First-principles data

Calculations on Zr migration by the interstitial mechanism in Ge (space group Fd-3m) (diamond-cubic, charge +2, unpaired electrons: 2) with hybrid DFT (HSE06) yield a 3D migration barrier of 1.67 eV.
Calculations on Al on Si's site in Cu2MgSiS4 (space group Pmn21) (in the growth that favours it most) with r2SCAN with HSE06 band edges yield a ΔHf (EF = E_VBM + Eg/2) of -0.06 eV.
With DFT (r2SCAN), we obtain for a small electron polaron in Ga2CuAsSe2 (space group I-4m2, #119) (remark: no self-trapped carrier was found) a polaron binding energy of 0.00 eV.
Calculations on Zr2N2Se(10-12) surface (space group P6_3/mmc, #194) (outermost layer Zr, subsurface N, from the bulk band edges) with DFT (r2SCAN) yield an EA of 3.41 eV.